Simulation summary

α-cristobalite SiO2(101) with 4.9 single silanols per nm², O atom (in Cl3HfMgO; bonded to Hf and Mg) of the adsorbed product of the step Mg-O-H* + HfCl4 → Mg-O-HfCl3* + HCl (earlier: MgCp2 binds at O-H and loses Cp as CpH, then H2O replaces the grafted group's Cp with OH, releasing CpH), coverage 0.61 per nm² by HSE06 ΔSCF on r2SCAN+rVV10 geometries (remark: its lab check passed, but had no case like this; the product may have lower forms) -> O 1s core-electron binding energy (CEBE) from the adsorbate-free substrate's vacuum level on a scale anchored to one measured line 535.90 eV, XPS chemical shift of O 1s from the substrate component -2.05 eV